Computed values

Hf₀.₅Zr₀.₅O₂:Sr (Pca2₁, 3.12% cation-site substitution, 1.56% of O sites vacant for charge balance), (111) film at +1% biaxial strain, one quasi-random Zr16Hf15SrO63 cell
functional: r2SCAN+rVV10
effective coordination number of strontium: 6.3
average bond distance of Sr to its bonded neighbors: 2.449 Å
effective coordination number of hafnium: 6.7
average bond distance of Hf to its bonded neighbors: 2.134 Å
effective coordination number of zirconium: 6.6
average bond distance of Zr to its bonded neighbors: 2.148 Å

t-ZrO₂:Sr (P42/nmc) with 3.12% Sr on the cation sublattice and 1.56% charge-compensating V_O on the O sublattice, clamped to the polar phase's (111) plane at -3% biaxial strain, in its own lowest orientation, one quasi-random Zr31SrO63 cell
functional: r2SCAN+rVV10
remark: the tetragonal cell is distorted, and is tetragonal only on average
effective coordination number of strontium: 6.8
average bond distance of Sr to its bonded neighbors: 2.448 Å
effective coordination number of zirconium: 6.4
average bond distance of Zr to its bonded neighbors: 2.134 Å
effective coordination number of oxygen: 3.2
average bond distance of O to its bonded neighbors: 2.139 Å